formula  case  theory  remark  result
Ir(110)/Hf₀.₅Zr₀.₅O₂(100)/Ir(110) heterostructure in short circuit with Hf₀.₅Zr₀.₅O₂ in the P42/nmc phase  8 cation planes thick, ordered alloy, clamped to the polar phase's lattice, pseudocubic indices, fourfold axis in the plane along the polar phase's long axis, fcc Ir strained to fit the film, abrupt single-domain model  PBEsol with a finer k-mesh on r2SCAN+rVV10 geometries  the same calculation in HSE06 missed its lab check  electron barrier (mean of both interfaces) 1.71 eV; hole barrier (mean of both interfaces) 2.55 eV
short-circuited TiN(111)/HfO₂(001)/TiN(111) capacitor with a polar Pca2_1 film and Ti-terminated electrodes  8 cation planes thick, rock-salt TiN strained to fit the film, abrupt single-domain model, polarization counted from cubic fluorite, with 1 O removed for each outermost cation at its top interface, polarized toward the top interface  PBEsol on r2SCAN+rVV10 geometries  the same calculation in HSE06 missed its lab check; electrons in the film probably pin an interface's barrier  electron barrier (interface that the polarization points away from) 0.87 eV; electron barrier (interface that the polarization points toward) 0.32 eV; hole barrier (interface that the polarization points away from) 3.48 eV; hole barrier (interface that the polarization points toward) 4.02 eV
a shorted capacitor of wurtzite Al0.67Sc0.33N (0001) between Ti-ended TiN(111) electrodes  8 cation planes thick, ordered alloy with zigzag chains of the rarer cation, rock-salt TiN strained to fit the film, abrupt single-domain model, with Ru in place of the metal of the electrode's first plane at its top interface, polarized away from the top interface  PBEsol on r2SCAN+rVV10 geometries  the same calculation in HSE06 missed its lab check; the electrode is strained by up to 5.6%; an electrode reconstructed  electron barrier (interface that the polarization points away from) 1.40 eV; electron barrier (interface that the polarization points toward) 1.36 eV; hole barrier (interface that the polarization points away from) 1.43 eV; hole barrier (interface that the polarization points toward) 1.48 eV
shorted capacitor of tetragonal (P4mm) BaTiO3 (001) between Ru(0001) electrodes  11 cation planes thick, ending in TiO2, hcp Ru strained to fit the film, abrupt single-domain model  r2SCAN+rVV10  the same calculation in HSE06 missed its lab check; carriers spilled into the film in r2SCAN+rVV10, so barriers and fields reflect a pinned band edge, not the interface  electron barrier (interface that the polarization points away from) 0.04 eV; electron barrier (interface that the polarization points toward) -0.28 eV; hole barrier (interface that the polarization points away from) 2.15 eV; hole barrier (interface that the polarization points toward) 2.47 eV
wurtzite GaN(0001) film sandwiched between two Rh(111) electrodes under short-circuit boundary conditions  idealized single-domain stack with sharp interfaces, film of 8 cation planes, its in-plane lattice imposed on cubic close-packed Rh  self-consistent HSE06 on r2SCAN+rVV10 geometries  the same calculation in HSE06 missed its lab check; in GaN, electron barriers came out too high and hole barriers too low; a hybrid is unreliable in the metal  electron barrier (interface that the polarization points away from) 1.97 eV; electron barrier (interface that the polarization points toward) 2.03 eV; hole barrier (interface that the polarization points away from) 1.28 eV; hole barrier (interface that the polarization points toward) 1.22 eV
short-circuited capacitor of tetragonal P4mm PbTiO₃ (001) between a SrO-terminated SrRuO₃(001) bottom electrode and a Pt(001) top electrode  17 cation planes with TiO₂ terminal layers, cubic perovskite SrRuO₃ plus fcc Pt taking the film's in-plane lattice constant, abrupt single-domain, final polarization downward from spontaneous switching of the opposite starting polarity  PBEsol with a finer k-mesh on r2SCAN+rVV10 geometries  the same calculation in HSE06 missed its lab check; carriers spilled into the film in r2SCAN+rVV10, so barriers and fields reflect a pinned band edge, not the interface  electron barrier (interface that the polarization points away from) 0.60 eV; electron barrier (interface that the polarization points toward) -0.22 eV; hole barrier (interface that the polarization points away from) 1.05 eV; hole barrier (interface that the polarization points toward) 1.87 eV
zero-bias MIM junction of FE HfO₂(001) (Pca2_1) with Mo(110) on both sides  8 cation planes thick, bcc Mo strained to fit the film, abrupt single-domain model, polarization counted from cubic fluorite, with 1 O added for each outermost cation at its top interface, polarized toward the top interface  PBEsol with a finer k-mesh on r2SCAN+rVV10 geometries  the same calculation in HSE06 missed its lab check  electron barrier (interface that the polarization points away from) 1.59 eV; electron barrier (interface that the polarization points toward) 1.63 eV; hole barrier (interface that the polarization points away from) 2.77 eV; hole barrier (interface that the polarization points toward) 2.74 eV
short-circuited TiN(111)/Hf₀.₅Zr₀.₅O₂(001)/TiN(111) capacitor with a polar Pca2_1 film and Ti-terminated electrodes  8 cation planes thick, ordered alloy, rock-salt TiN strained to fit the film, single domain, polarization counted from cubic fluorite, with Si in place of all the outermost cations at its top interface, polarized toward the top interface  RPBE on r2SCAN+rVV10 geometries  the same calculation in HSE06 missed its lab check; an interface reacted  electron barrier (interface that the polarization points away from) 0.74 eV; electron barrier (interface that the polarization points toward) 0.35 eV; hole barrier (interface that the polarization points away from) 3.39 eV; hole barrier (interface that the polarization points toward) 3.78 eV
zero-bias MIM junction of FE ZrO₂(001) (Pca2_1) with Re(0001) on both sides  t = 8 cation layers, hcp Re strained to film, monodomain, abrupt interfaces, P = 0 for cubic fluorite  PBEsol in Quantum ESPRESSO on r2SCAN+rVV10 geometries  the same calculation in HSE06 missed its lab check; the electrode is strained by up to 6.0%  electron barrier (interface that the polarization points away from) 1.19 eV; electron barrier (interface that the polarization points toward) 2.02 eV; hole barrier (interface that the polarization points away from) 2.69 eV; hole barrier (interface that the polarization points toward) 1.86 eV
shorted capacitor of wurtzite Al0.67Sc0.33N (0001) on Pt(111) and under Nb-ended NbN(111)  8 cation planes thick, ordered alloy with zigzag chains of the rarer cation, fcc Pt and rock-salt NbN strained to fit the film, abrupt single-domain model, polarized toward the top interface  PBEsol with a finer k-mesh on r2SCAN+rVV10 geometries  the same calculation in HSE06 missed its lab check; the top electrode is strained by up to 5.0%; a band edge is near the Fermi level in r2SCAN+rVV10, so carriers may spill into the film  electron barrier (interface that the polarization points away from) 1.30 eV; electron barrier (interface that the polarization points toward) 0.06 eV; hole barrier (interface that the polarization points away from) 1.12 eV; hole barrier (interface that the polarization points toward) 2.36 eV
shorted capacitor of tetragonal (P4mm) PbZr0.5Ti0.5O3 (001) between Ru(0001) electrodes  11 cation planes thick, ending in (Zr,Ti)O2, ordered alloy, hcp Ru strained to fit the film, abrupt single-domain model  TASK on r2SCAN+rVV10 geometries  the same calculation in HSE06 missed its lab check  electron barrier (interface that the polarization points away from) 1.13 eV; electron barrier (interface that the polarization points toward) 0.79 eV; hole barrier (interface that the polarization points away from) 2.29 eV; hole barrier (interface that the polarization points toward) 2.63 eV
slab of hexagonal wurtzite ZnO(0001) in contact on both sides with the (0001) surface of short-circuited cobalt electrodes  8 cation monolayers, hcp Co strained to match the film in-plane, atomically abrupt single-domain model  HSE06 band edges on the r2SCAN+rVV10 line-up  this method missed its lab check; an electrode reconstructed; carriers spilled into the film in r2SCAN+rVV10, so barriers and fields reflect a pinned band edge, not the interface  electron barrier (interface that the polarization points away from) -0.32 eV; electron barrier (interface that the polarization points toward) 0.69 eV; hole barrier (interface that the polarization points away from) 2.86 eV; hole barrier (interface that the polarization points toward) 1.86 eV
a shorted capacitor of polar (Pca21) Hf0.5Zr0.5O2 (111) between Pt(111) electrodes  6 cation planes thick, ordered alloy, fcc Pt strained to fit the film, abrupt single-domain model, polarization counted from cubic fluorite, with Ta in place of all the outermost cations and 1/2 O added for each outermost cation at its top interface, polarized toward the top interface  TASK on r2SCAN+rVV10 geometries  the same calculation in HSE06 missed its lab check; an electrode reconstructed  electron barrier (interface that the polarization points away from) 2.72 eV; electron barrier (interface that the polarization points toward) 2.39 eV; hole barrier (interface that the polarization points away from) 2.60 eV; hole barrier (interface that the polarization points toward) 2.92 eV
polar o-phase (Pca21) Hf₀.₅Zr₀.₅O₂(001) with RuAl(110) top and bottom contacts shorted together  8 cation planes thick, ordered alloy, CsCl-type RuAl strained to fit the film, abrupt single-domain model, polarization counted from cubic fluorite, with 1 O added for each outermost cation at its top interface, polarized away from the top interface  r2SCAN+rVV10  the same calculation in HSE06 missed its lab check; an electrode reconstructed  electron barrier (interface that the polarization points away from) 1.69 eV; electron barrier (interface that the polarization points toward) 1.75 eV; hole barrier (interface that the polarization points away from) 2.93 eV; hole barrier (interface that the polarization points toward) 2.87 eV
short-circuited IrO₂(100)/Hf₀.₅Zr₀.₅O₂(001)/IrO₂(100) capacitor with a polar Pca2_1 film and O-terminated electrodes  8 cation planes thick, ordered alloy, rutile IrO2 strained to fit the film, abrupt single-domain model, polarization counted from cubic fluorite, with 1/2 O added for each outermost cation at its top interface, polarized toward the top interface, reached by spontaneous reversal from the opposite polarity  PBEsol with a finer k-mesh on r2SCAN+rVV10 geometries  the same calculation in HSE06 missed its lab check  electron barrier (interface that the polarization points away from) 3.18 eV; electron barrier (interface that the polarization points toward) 2.27 eV; hole barrier (interface that the polarization points away from) 0.85 eV; hole barrier (interface that the polarization points toward) 1.76 eV
FE HfO₂(111) (Pca2_1) between (111)-oriented nickel plates with no voltage across them  MFM stack with abrupt interfaces, single-domain FE of 6 cation layers, FCC nickel strained to the FE lattice, P counted from nonpolar cubic fluorite  r2SCAN+rVV10  the same calculation in HSE06 missed its lab check  electron barrier (interface that the polarization points away from) 1.89 eV; electron barrier (interface that the polarization points toward) 1.97 eV; hole barrier (interface that the polarization points away from) 3.05 eV; hole barrier (interface that the polarization points toward) 2.97 eV
a shorted capacitor of wurtzite Al0.75Y0.25N (0001) between Hf(0001) electrodes  8 cation planes thick, ordered alloy with zigzag chains of the rarer cation, hcp Hf strained to fit the film, single domain  HSE06 band edges on the r2SCAN+rVV10 line-up  this method missed its lab check; the electrode is strained by up to 5.0%; an interface reacted  electron barrier (interface that the polarization points away from) 0.51 eV; electron barrier (interface that the polarization points toward) 1.06 eV; hole barrier (interface that the polarization points away from) 3.53 eV; hole barrier (interface that the polarization points toward) 2.99 eV
short-circuited RuO₂(100)/Hf₀.₅Zr₀.₅O₂(001)/RuO₂(100) capacitor with a polar Pca2_1 film and O-terminated electrodes  8 cation planes thick, ordered alloy, rutile RuO2 strained to fit the film, abrupt single-domain model, polarization counted from cubic fluorite, with 1 O added for each outermost cation at its top interface, polarized away from the top interface  r2SCAN+rVV10  the same calculation in HSE06 missed its lab check; sensitive to spin  electron barrier (interface that the polarization points away from) 3.94 eV; electron barrier (interface that the polarization points toward) 2.09 eV; hole barrier (interface that the polarization points away from) 0.67 eV; hole barrier (interface that the polarization points toward) 2.52 eV
short-circuited metal-ferroelectric-metal capacitor of P4mm PbTiO₃(001) with RuO₂-terminated SrRuO₃(001) as the metal  film of 17 cation layers ending in PbO, SrRuO₃ (cubic perovskite) electrodes matched to the film's in-plane lattice, ideal abrupt monodomain model, La substituted for every terminal cation at the top interface, polarized toward the bottom interface  r2SCAN+rVV10  the same calculation in HSE06 missed its lab check; sensitive to spin; carriers spilled into the film in r2SCAN+rVV10, so barriers and fields reflect a pinned band edge, not the interface  electron barrier (interface that the polarization points away from) 0.79 eV; electron barrier (interface that the polarization points toward) -0.07 eV; hole barrier (interface that the polarization points away from) 1.22 eV; hole barrier (interface that the polarization points toward) 2.08 eV
zero-bias MIM junction of FE HfO₂(001) (Pca2_1) with W(110) on both sides  8 cation planes thick, bcc W strained to fit the film, abrupt single-domain model, polarization counted from cubic fluorite, with 1 O added for each outermost cation at its top interface, polarized toward the top interface  HSE06 band edges on the r2SCAN+rVV10 line-up  this method missed its lab check  electron barrier (interface that the polarization points away from) 2.19 eV; electron barrier (interface that the polarization points toward) 2.20 eV; hole barrier (interface that the polarization points away from) 3.92 eV; hole barrier (interface that the polarization points toward) 3.92 eV
shorted PbZr₀.₅Ti₀.₅O₃-based FeCAP (P4mm phase, (001) orientation) with Pd(001) electrodes  17 cation planes, PbO-ended, ordered alloy, face-centred cubic Pd adopting the film's in-plane lattice, monodomain  PBEsol with a finer k-mesh on r2SCAN+rVV10 geometries  the same calculation in HSE06 missed its lab check; an interface reacted  electron barrier (interface that the polarization points away from) 1.56 eV; electron barrier (interface that the polarization points toward) 1.75 eV; hole barrier (interface that the polarization points away from) 0.82 eV; hole barrier (interface that the polarization points toward) 0.63 eV
shorted BaTiO₃-based FeCAP (P4mm phase, (001) orientation) with Pt(001) electrodes  BaO-terminated film of 17 cation planes under -3% biaxial strain, fcc Pt electrodes coherently strained to the film, sharp interfaces, monodomain  HSE06 band edges on the r2SCAN+rVV10 line-up  this method missed its lab check  electron barrier (interface that the polarization points away from) 0.92 eV; electron barrier (interface that the polarization points toward) 1.22 eV; hole barrier (interface that the polarization points away from) 2.53 eV; hole barrier (interface that the polarization points toward) 2.23 eV
short-circuited TiN(111)/ZrO₂(001)/TiN(111) capacitor with a polar Pca2_1 film and Ti-terminated electrodes  8 cation planes thick, rock-salt TiN strained to fit the film, abrupt single-domain model, polarization counted from cubic fluorite, with 1/2 O added for each outermost cation at its top interface, polarized away from the top interface  PBEsol on r2SCAN+rVV10 geometries  the same calculation in HSE06 missed its lab check; a band edge is near the Fermi level in r2SCAN+rVV10, so carriers may spill into the film; electrons in the film probably pin an interface's barrier  electron barrier (interface that the polarization points away from) 0.48 eV; electron barrier (interface that the polarization points toward) 0.24 eV; hole barrier (interface that the polarization points away from) 3.38 eV; hole barrier (interface that the polarization points toward) 3.62 eV
wurtzite Ga₀.₆₇Sc₀.₃₃N(0001) film sandwiched between two Mo(110) electrodes under short-circuit boundary conditions  thickness 8 cation planes, ordered alloy, minority cation in zigzag chains, electrode bcc Mo strained to match the film, single polar domain  PBEsol on r2SCAN+rVV10 geometries  the same calculation in HSE06 missed its lab check; the electrode is strained by up to 5.2%; an interface reacted  electron barrier (interface that the polarization points away from) 1.08 eV; electron barrier (interface that the polarization points toward) 1.18 eV; hole barrier (interface that the polarization points away from) 1.95 eV; hole barrier (interface that the polarization points toward) 1.85 eV